PBE+D3(BJ) gives α-titanium nitride bromide (+1.5% biaxial strain in the (001) plane, other dimensions held) (remark: doubtful) an electron band mass of 0.27 mₑ. PBE+D3(BJ) gives Hg2SbBr (R3m) (on the lattice of Hg2AsBr) a density of states N(E) averaged over approximately E_F ± 0.2 eV of 0.172 states/eV per atom and a mean Fermi velocity ⟨v_F⟩ of 5.343 10⁵ m/s.